Calculated properties

[RPBE] CdZn3Te4 [Cm]: reciprocal of the direction-averaged inverse hole effective mass = 0.180 m_e
[vdW-DF-cx] Zn6SeTe5 [P3m1], uniaxial strain ∥ [1-100]: +1%: volume per atom = 28 Å³/atom